First-principles data

Q: What does PET-OMat-S (machine-learned potential) give for rhombohedral Ca₂SSe (R3̄m, no. 166)?
A: The cell volume per atom is 24.9 Å3/atom.

Task: estimate the PBEsol result for tetragonal Ba₄SSe₃ (P4/mmm, no. 123).
Answer: directional harmonic mean hole mass ⟨1/m_h*⟩⁻¹ 0.487 m0, G_VRH 23.48 GPa, E_Hill 59.29 GPa, elastic stiffness coefficient c11 71.03 GPa and elastic stiffness coefficient c12 39.06 GPa

Q: What does LAK give for cubic scandium rhodium copper silicide (ScRhCuSi) (F4̄3m, no. 216)?
A: The density of states N(E) averaged over approximately E_F ± 0.2 eV is 0.507 states/eV per atom and the average v_F is 4.499 10⁵ m/s.

Task: estimate the MACE-MPA-0 (machine-learned potential) result for triclinic Ca₂Si₃GeO₁₀ (P1̄, no. 2).
Answer: E_f -2.84 eV atom⁻¹